DFT results

Formula	Space group	Case	Method	Mean atomic volume [Å³ per atom]
CaPt₅	No. 191	ε_biax = +2% in the (112̄0) plane	PBEsol	18.2